Compound	System	Method	Remark	BE(Si 2p3/2) relative to E_vac of the surface prior to adsorption (single-line experimental calibration) [eV]	Silicon 2p3/2 core-electron binding energy shift (ΔCEBE) from the same level in the substrate [eV]	ΔBE_final(Si 2p3/2) vs. substrate peak [eV]
(2×1)-reconstructed Si(100) surface with each dimer atom capped by one F	surface Si atom (bonded to H and 3 Si; 1.5 Å below the adsorbate-free surface's top heavy atom) beside reacted SiH3(NiPr2) (split into C6H16FNSi (with F from the slab, with no bond to the surface) and H (on Si)), surface coverage 0.85 nm⁻²	r2SCAN ΔSCF on r2SCAN+rVV10 geometries	its lab check passed, but had no case like this; other products may be lower; less sure, as electrons probably drifted into a level that the hole pulls down	105.68	0.14	0.33